Simulation summary

the bcc Nb(110) / bcc W(110) junction (listed from the bottom up, strained by up to 2.1%, close-packed rows parallel) was studied in r2SCAN meta-GGA (remark: this method missed its lab check; an idealized interface), where its work of adhesion between bottom Nb and top W equals 6.06 J/m².
the bcc Mo(110) / Zr-terminated CuAl2-type Zr2Si(110) junction (from bottom to top, 10:3 cell coincidence, strain no more than 1.5%, close-packed rows aligned) was studied in r2SCAN meta-GGA (remark: this method missed its lab check; an idealized interface), where its work of adhesion between lower molybdenum and upper Zr2Si equals 4.12 J/m².
the C54 TiSi2(001) / 4 atomic planes of bcc W(110) / C54 TiSi2(001) junction (bottom layer first, surface-cell ratio 4:11:4, strain ≤ 2.2%, close-packed rows twisted 13° at the lower interface and 13° at the upper, axes ordered a < b < c) was studied in r2SCAN meta-GGA (remark: this method missed its lab check; an idealized interface; it has moments that may be an artifact), where its W_adh between W and the upper TiSi2 slab equals 4.29 J/m².
Within RPBE, the hcp Ru(0001) / Hf-terminated CuAl2-type Hf2Si(110) junction (stacking from bottom to top, 4:1 coincidence cell, strain ≤ 2.3%, close-packed rows rotated by 27° from one crystal to the next) (remark: the same calculation in r2SCAN missed its lab check; an idealized interface) is found to have a work of adhesion between lower ruthenium and upper Hf2Si of 3.75 J/m².
Within RPBE, the coincidence interface of NiAl(110) with bcc Ta(110) (2:3 lattice match, 0° rotation, strains of 0.1% and 0.1% in Ta) (remark: the same calculation in r2SCAN missed its lab check; an idealized interface) is found to have a work of adhesion of 3.24 J/m² and an ideal work of separation, with no transfer of interfacial atoms between the faces of 3.23 J/m².
the coincidence interface of Ir(111) with TiN(001) (matched at 16:11 surface cells, rotated by 4.3°, TiN strained by 3.6% and 0.3%) was studied in r2SCAN meta-GGA (remark: this method missed its lab check; an idealized interface; the partner is strained, as a thick film wouldn't be; a lower structure may exist), where its work of adhesion equals 2.15 J/m².
the bcc W(110) / 1 atomic plane of bcc Ta(110) / bcc W(110) junction (ordered bottom → top, strained ≤2.7%, close-packed directions in parallel) was studied in RPBE (remark: the same calculation in r2SCAN missed its lab check; an idealized interface), where its work of adhesion between the Ta and the upper W equals 5.78 J/m².
the hcp Ru(0001) / MnP-type PtSi(010) junction (listed from the bottom up, matched at 16:3 surface cells, strained by up to 2.5%, each crystal's close-packed rows turned from the last one's by 8°) was studied in r2SCAN meta-GGA (remark: this method missed its lab check; an idealized interface; a lower structure may exist), where its work of adhesion between lower ruthenium and upper PtSi equals 3.51 J/m².
Within DFT (PBEsol), the Al-terminated θ-CuAl2(110) / 4 atomic planes of W2N (fcc metal with ordered N in half of its octahedral holes)(001) / Al-terminated θ-CuAl2(110) junction (bottom/middle/top, surface cell ratio 5:6:5, ε_max = 3.7%, in-plane rotation of close-packed rows between adjacent crystals 16° (lower interface), 16° (upper interface)) (remark: the same calculation in r2SCAN missed its lab check; an idealized interface; a lower structure may exist) is found to have a work of adhesion, W2N and upper CuAl2 of 2.38 J/m².
the interphase boundary between the (110) faces of bcc molybdenum and CsCl-structure NiAl (stacking from bottom to top, 15:9 coincidence cell, strain ≤ 1.3%, close-packed rows rotated by 23° from one crystal to the next) was studied in RPBE (remark: the same calculation in r2SCAN missed its lab check; an idealized interface), where its work of adhesion between lower molybdenum and upper NiAl equals 2.97 J/m².
Within DFT (PBEsol), the hcp Ru(0001) / 6 atomic planes of rock-salt TiN(001) / hcp Ru(0001) junction (listed from the bottom up, matched at 16:11:16 surface cells, strained by up to 2.1%, each crystal's close-packed rows turned from the last one's by 4° then 4°) (remark: the same calculation in r2SCAN missed its lab check; an idealized interface; a lower structure may exist) is found to have an interfacial adhesion energy of the top Ru on TiN of 2.31 J/m².
Within RPBE, the hcp Os(0001)/fcc Cu(111) interface (stacking from bottom to top, 13:16 coincidence cell, strain ≤ 1.2%, close-packed rows rotated by 14° from one crystal to the next) (remark: the same calculation in r2SCAN missed its lab check; an idealized interface) is found to have a work of adhesion between bottom Os and top Cu of 2.84 J/m².
the C54 TiSi2(001) / 3 atomic planes of N-terminated rock-salt TiN(111) / bcc Mo(110) junction (bottom layer first, surface-cell ratio 7:18:20, strain ≤ 3.1%, close-packed rows twisted 15° at the lower interface and 0° at the upper, axes ordered a < b < c) was studied in r2SCAN meta-GGA (remark: this method missed its lab check; an idealized interface; it has moments that may be an artifact), where its work of adhesion (between the lower TiSi2 and the TiN) equals 2.70 J/m² and its interfacial adhesion energy of the top Mo on TiN equals 4.52 J/m².
Within r2SCAN meta-GGA, the Si-terminated fluorite CoSi2(111) / 4 atomic planes of bcc Mo(110) / Si-terminated fluorite CoSi2(111) junction (written from the bottom layer up, lattice-matched with 8:15:8 surface cells, strains up to 3%, close-packed rows misoriented by 5° at the lower interface and 5° at the upper, upper lead in the same crystal orientation as the lower) (remark: this method missed its lab check; an idealized interface) is found to have a W_adh between Mo and the upper CoSi2 slab of 3.64 J/m².
Within DFT (PBEsol), the L12 Al3Sc(111) / 11 atomic planes of N-terminated rock-salt TiN(111) / L12 Al3Sc(111) junction (in bottom-up order, commensurate supercell of 1:4:1 surface cells, at most 2.3% strain, no twist between close-packed rows, electrodes mutually aligned) (remark: the same calculation in r2SCAN missed its lab check; an idealized interface) is found to have a work of adhesion, TiN and upper Al3Sc of 5.13 J/m².
Within RPBE, the fcc Cu(111) / Zr-terminated CrB-type ZrSi(010) junction (from bottom to top, 15:6 cell coincidence, strain no more than 1.5%, close-packed rows aligned) (remark: the same calculation in r2SCAN missed its lab check; an idealized interface) is found to have a work of adhesion between lower copper and upper ZrSi of 1.94 J/m².
Within r2SCAN meta-GGA, the Si-terminated fluorite CoSi2(111) / C11b MoSi2(110) junction (listed from the bottom up, matched at 4:3 surface cells, strained by up to 2.2%, close-packed rows parallel) (remark: this method missed its lab check; an idealized interface; a lower structure may exist) is found to have a work of adhesion of MoSi2 on CoSi2 of 2.40 J/m².
Within r2SCAN meta-GGA, the (111)/(001) interphase boundary between fcc copper and CrB-structure ZrAl (stacking from bottom to top, 20:6 coincidence cell, strain ≤ 1.1%, close-packed rows rotated by 2° from one crystal to the next) (remark: this method missed its lab check; an idealized interface) is found to have a work of adhesion between lower copper and upper ZrAl of 2.83 J/m².
the hcp Ru(0001) / Os2Al3-type Os2Al3(110) junction (stacking from bottom to top, 15:3 coincidence cell, strain ≤ 1.3%, close-packed rows rotated by 26° from one crystal to the next) was studied in RPBE (remark: the same calculation in r2SCAN missed its lab check; an idealized interface), where its work of adhesion between lower ruthenium and upper Os2Al3 equals 3.63 J/m².
Within DFT (PBEsol), the coincidence interface of tetragonal MoSi2(110) with bcc Ta(110) (3:7 lattice match, 24.7° rotation, strains of 1.4% and -3.1% in Ta) (remark: the same calculation in r2SCAN missed its lab check; an idealized interface) is found to have a work of adhesion of 4.54 J/m².
the C40 NbSi2(0001) / 7 atomic planes of N-terminated rock-salt TiN(111) / C40 NbSi2(0001) junction (bottom/middle/top, surface cell ratio 3:7:3, ε_max = 3.3%, in-plane rotation of close-packed rows between adjacent crystals 17° (lower interface), 17° (upper interface)) was studied in RPBE (remark: the same calculation in r2SCAN missed its lab check; an idealized interface), where its work of adhesion, TiN and upper NbSi2 equals 2.05 J/m².
the interphase boundary between the (110) faces of bcc tungsten and Os2Al3-structure Ru2Al3 (stacking from bottom to top, 13:3 coincidence cell, strain ≤ 2%, close-packed rows rotated by 1° from one crystal to the next) was studied in DFT (PBEsol) (remark: the same calculation in r2SCAN missed its lab check; an idealized interface), where its work of adhesion between lower tungsten and upper Ru2Al3 equals 4.63 J/m².
Within RPBE, the hcp Ru(0001) / 4 atomic planes of bcc Ta(110) / fcc Rh(111) junction (listed from the bottom up, matched at 11:9:11 surface cells, strained by up to 0.3%, each crystal's close-packed rows turned from the last one's by 5° then 5°) (remark: the same calculation in r2SCAN missed its lab check; an idealized interface) is found to have a work of adhesion (between the lower Ru and the Ta) of 4.60 J/m² and a work of adhesion between the Ta and the upper Rh of 4.79 J/m².
Within DFT (PBEsol), CsCl-type RuAl(110) on both sides of 7 atomic planes of Ta-terminated rock-salt TaN(111) (bottom/middle/top, surface cell ratio 8:12:8, ε_max = 3%, in-plane rotation of close-packed rows between adjacent crystals 7° (lower interface), 7° (upper interface)) (remark: the same calculation in r2SCAN missed its lab check; an idealized interface) is found to have a work of adhesion, TaN and upper RuAl of 5.31 J/m².